Calculated properties

| Crystal | Symmetry | System | lab value | Theory | Work function [eV] |
|---|---|---|---|---|---|
| L12 GaFe3 | Pm-3m | (110) slab, terminated by FeGa over 2 Fe | - | r2SCAN | 4.2 |
| monoclinic Co2NiSe4 | C2/m | (001) slab, terminated by half a layer of Se over half a layer of Ni, half a layer of Se and Co | - | r2SCAN | 5.2 |
| RuV3Zr2 | P6_3/mmc | (10-11) slab, terminated by half a layer of Ru over ZrV | - | r2SCAN | 3.3 |
| beta-MoB2 | - | (0001) slab, terminated by 2 B over Mo | - | r2SCAN | 6.4 |
| IrSrGe3 | I4mm | (001) slab, terminated by half a layer of Ge over Sr | - | r2SCAN | 3.5 |
| Au2SrP4 | Fddd | (013) slab, terminated by P over P and SrAu2 | - | r2SCAN | 4.5 |
| Sn3HgSbP | P2_1/m | (10-1) slab, terminated by Hg over Sn and SnSb | - | r2SCAN+rVV10 | 4.3 |
| FeScSi | Pnma | (001) slab, terminated by Sc over Si | - | r2SCAN | 3.5 |
| Al3RuZr2 | P6_3/mmc | (0001) slab, terminated by 3 Al over Zr | - | r2SCAN | 4.7 |
| Sc3SeS2 | Immm | (011) slab, terminated by half a layer of Se over Sc | - | r2SCAN | 3.7 |
| ZrV2Ga4 | I4/mmm | (110) surface, ending in Ga over 2 V | - | r2SCAN | 4.9 |
| TaIrSi | Pnma | (100) surface, ending in half a plane of Ta over Ir | - | r2SCAN | 4.2 |
| In11Ni6La5 | Cmmm | (100) slab, terminated by Ni over 2 Ni | - | r2SCAN | 3.9 |
| Sn2Cu2La3 | Immm | (011) slab, terminated by half a layer of La over Sn | - | r2SCAN | 3.1 |
| SrPt4Ag | F-43m | (111) surface, ending in half a plane of Ag over 3 Pt | - | r2SCAN | 4.9 |
| Ga2Au2MgSr | P-3m1 | (10-11) slab, terminated by Au over Ga | - | r2SCAN | 3.9 |
| GaPdLa | Pnma | (100) slab, terminated by Pd over Ga | - | r2SCAN | 3.8 |
| TiVN2 | P4/mmm | (100) surface, ending in TiN over VN | - | r2SCAN | 3.3 |
| paramontroseite VO2 | - | (100) slab, terminated by O over V | VO2 (P21/c): work function = 4.81 eV | r2SCAN | 6.0 |
| Co2MgB2 | I4/mmm | (001) slab, terminated by B over 2 Co | - | r2SCAN | 5.2 |
| SnZnAg2Te2S2 | Fmm2 | (010) slab, terminated by ZnSnS2 over Te | - | r2SCAN+rVV10 | 5.5 |
| α-Ta5Si3 | I4/mcm | (100) slab, terminated by Ta over Si | - | r2SCAN | 4.5 |
| Pd25Ge9 | P-3 | (0001) slab, terminated by half a layer of Pd over 3 Pd | - | r2SCAN | 4.5 |
| PbSr | Cmcm | (001) slab, terminated by half a layer of PbSr over PbSr | - | r2SCAN | 3.2 |